Computed values

Within rVV10, a freestanding sheet of GeBiTe₃ (P2₁/m) (1-layer) is found to have a formation energy of 0.00 eV/atom. Within GGA-PBEsol, CaVAs₂O₈ (C2/m) is found to have a formation energy of -1.91 eV/atom. Mg5Pt3 (I4/mcm) was studied in GGA-PBEsol, where its formation energy equals -0.66 eV/atom. Ge2Si3 (C2/c) was studied in TM (remark: doubtful: it includes the strain energy of another functional's geometry), where its formation energy equals 0.01 eV/atom. Ba₃SrCa₄Sn₄ (Pm) was studied in PET-MAD-S 1.6 (machine-learned potential), where its formation energy equals -0.83 eV/atom. Sr2Pt4Zn3Al (P-4m2) was studied in HSE06 hybrid DFT, where its formation energy equals -0.83 eV/atom. Within GGA-PBEsol, Ca₂Mg₂Ag₅Au₃In₄ (Cm) is found to have a formation energy of -0.34 eV/atom. Within BLYP, La₆IrRhO₁₄ (C2/m) (remark: doubtful: it includes the strain energy of another functional's geometry) is found to have a formation energy of -2.85 eV/atom. ZrTiAs2 (P63mc) was studied in GGA-PBEsol, where its formation energy equals -1.10 eV/atom. Within HSE06 hybrid DFT, Ag2V3S6Se (P-62m) (remark: doubtful: it includes the strain energy of another functional's geometry) is found to have a formation energy of -0.80 eV/atom. SiC₃N₄ (Pm) was studied in PET-MAD-S 1.6 (machine-learned potential), where its formation energy equals 0.20 eV/atom. Within HSE06 hybrid DFT, Nb₅CoRu₅Pt (Imm2) (remark: doubtful: it includes the strain energy of another functional's geometry) is found to have a formation energy of -0.33 eV/atom. silicon carbide (Amm2) was studied in vdW-DF3-opt2 (remark: doubtful: it includes the strain energy of another functional's geometry), where its formation energy equals 0.15 eV/atom. Experiment gives SiC (cubic, F-43m) a formation enthalpy of -66.9 kJ/mol (298 K). Sc₂IrPt (P4/mmm) was studied in GGA-PBEsol, where its formation energy equals -1.11 eV/atom. Within r2SCAN meta-GGA, Hf3NbC2Si2 (P3m1) is found to have a formation energy of -0.80 eV/atom. Ge₇C (Pmm2) was studied in GGA-PBEsol, where its formation energy equals 0.26 eV/atom. Within GGA-PBEsol, Ta₂NbCo₂Mo₄ (C2/m) is found to have a formation energy of -0.02 eV/atom. Sr₆ZrO₈ (Fm3̄m) was studied in SevenNet-l3i5 (machine-learned potential), where its formation energy equals -2.89 eV/atom. TiAl₅ (C2/m) was studied in GGA-PBEsol, where its formation energy equals -0.15 eV/atom. LaY₃Po₄ (Pm3̄m) was studied in r2SCAN meta-GGA, where its formation energy equals -1.20 eV/atom. Within MACE-MPA-0 (machine-learned potential), CuNi5Ag6Al4 (Fmm2) is found to have a formation energy of -0.08 eV/atom. platinum digermanide (Pnnm) was studied in GGA-PBEsol, where its formation energy equals -0.38 eV/atom. Within optB88-vdW, a freestanding sheet of TaSiTe (P4/nmm) (1-layer) (remark: doubtful: it includes the strain energy of another functional's geometry) is found to have a formation energy of -0.23 eV/atom. Y₅RuCu₄ (P4/mmm) was studied in PET-OMAD-S (machine-learned potential), where its formation energy equals -0.26 eV/atom. Within vdW-DF-C09, V6Cr5Al (Immm) (remark: doubtful: it includes the strain energy of another functional's geometry) is found to have a formation energy of -0.09 eV/atom. Within HSE06 hybrid DFT, Y4Ga3Au (Cm) is found to have a formation energy of -0.77 eV/atom. Zr₆Mo₃W (Amm2) was studied in HSE06 hybrid DFT (remark: doubtful: it includes the strain energy of another functional's geometry), where its formation energy equals 0.15 eV/atom. In₇GaSe₈ (R3m) was studied in r²SCAN+rVV10, where its formation energy equals -0.65 eV/atom. Within PET-MAD-S 1.6 (machine-learned potential), In₅GaAsPSb₄ (Cm) is found to have a formation energy of -0.26 eV/atom. Within MACE-MPA-0 (machine-learned potential), Zn₃Hg₂Se₂Te₃ (Imm2) is found to have a formation energy of -0.41 eV/atom. Zr₃N (R3̄c) was studied in vdW-DF-cx (remark: doubtful: it includes the strain energy of another functional's geometry), where its formation energy equals -1.13 eV/atom. YSc5Ga6O18 (P3) was studied in GGA-PBEsol, where its formation energy equals -2.82 eV/atom.